Task: estimate the TM result for the (10-11) surface of Hf5N4 [R-3m] (8.2 Å film) (remark: doubtful: it includes the strain energy of another functional's geometry).
Answer: surface energy per unit area 2.45 J m⁻²

Q: What does PBEsol give for a neutral Ge vacancy (V_Ge) (site 7 of 7) in Sn5Ge7 [P3m1] (36-atom cell, Sn-rich)?
A: The formation energy is 1.34 eV.

Task: estimate the HSE06 result for LiSbSe2 [I4_1/amd].
Answer: calculated bandgap 0.00 eV

Q: What does rVV10 give for Cu2MoCl6 [R3]?
A: The DOS within ~0.2 eV of EF is 0.545 states/eV per atom, the near-EF spin polarization is 99.98 %, the polycrystalline shear modulus in the Voigt-Reuss-Hill approximation is 6.50 GPa, the polycrystalline Young's modulus (Hill) is 17.87 GPa, the single-crystal elastic constant C11 is 41.13 GPa and the single-crystal elastic constant C12 is 29.37 GPa.

Q: What does r2SCAN+D4 give for a neutral Au vacancy in BaAuZn2Ga [I4mm] (25-atom cell, from the pure elements)?
A: The formation energy is 1.75 eV.

Task: estimate the r2SCAN result for the Pd3AuSn2Sb6(0001) surface [R-3] (11.3 Å film).
Answer: surface energy per unit area 0.63 J m⁻²

Q: What does HSE12s give for the (100) surface of AlBN2 [P-4m2] (4.2 Å film)?
A: The calculated Eg (direct) is 2.512 eV.

Task: estimate the PBEsol result for substitutional Ni on the In site (Ni_In) in cubic indium nitride (6.25% Ni).
Answer: total spin moment ms of the cell 2.926 Bohr magnetons and largest atomic spin magnetic moment 1.550 Bohr magnetons

Task: estimate the PBEsol result for a neutral Li interstitial (Li_i) in Pb8S3SeTe4 [R-3m] (32-atom cell, from the pure elements).
Answer: formation energy -0.45 eV

Q: What does LDA give for Cu2STe [I-42d]?
A: The DOS within ~0.4 eV of EF is 0.677 states/eV per atom.

Task: estimate the optPBE-vdW result for substitutional Hf on the Zr site (Hf_Zr) in Sc2ZrAl6 [P6/mmm] (1 in 6).
Answer: ΔE_sub 0.32 eV

Q: What does r2SCAN give for substitutional In on the Pd site (In_Pd) in La4PdZn [P4/mcc] (1 in 4)?
A: The DOS within ~0.4 eV of EF is 1.304 states/eV per atom.